Simulation summary

An O atom (bonded to 1 In, 1 Ga and 2 Zn; to 2 In and 2 Zn without the defect; 2.46 Å from the defect) at interstitial H (charge -1; as H on metal; nearest metals In at 1.8 Å, In at 1.9 Å, Zn at 2.2 Å, Zn at 2.9 Å and Zn at 3.2 Å) in amorphous In-Ga-Zn oxide (In:Ga:Zn = 1:1:2) was studied in r2SCAN (remark: such values missed their lab check; a learned potential made the glass; usually not the lowest form at this charge; includes a lasting rearrangement of the glass), where its ¹⁷O NMR quadrupolar coupling parameter C_Q equals 3.59 MHz and its quadrupole asymmetry parameter η equals 0.52.

An O atom (bonded to 2 In and 2 Zn at 1.94 to 2.21 Å) in amorphous InGaZnO_x (In/Ga/Zn molar ratio 2/1/2) (no defects, quench #4) was studied in r2SCAN (remark: such values missed their lab check; a learned potential made the glass; the sign means little, as η is near 1), where its ¹⁷O NMR quadrupolar coupling parameter C_Q equals 2.29 MHz and its quadrupole asymmetry parameter η equals 0.90.

Within HSE06 on r2SCAN geometries, an O atom (bonded to 1 In and 2 Ga; 2.87 Å from the defect) at an O vacancy holding one H (charge +1; as H on metal; the missing O was bonded to 2 In and 1 Ga; nearest metals Ga at 1.5 Å, In at 2.2 Å, In at 2.7 Å, Ga at 3.5 Å and Ga at 3.6 Å) in amorphous phase of InGaZnO4 (270 K/ps quench) (remark: such values missed their lab check; a learned potential made the glass) is found to have a ¹⁷O NMR quadrupolar coupling parameter C_Q of 5.90 MHz.

Within LAK on r2SCAN geometries, an O atom (bonded to 1 In and 3 Zn; 2.95 Å from the defect) at an O vacancy holding one H (charge +1; as H on metal; the missing O was bonded to 1 In and 3 Zn; nearest metals In at 1.9 Å, Zn at 2.0 Å, Zn at 2.0 Å, Zn at 2.3 Å and Zn at 3.4 Å) in non-crystalline In-Zn oxide of metal composition In:Zn = 1:3 (remark: such values missed their lab check; a learned potential made the glass; includes a lasting rearrangement of the glass) is found to have a ¹⁷O NMR quadrupolar coupling parameter C_Q of 2.62 MHz.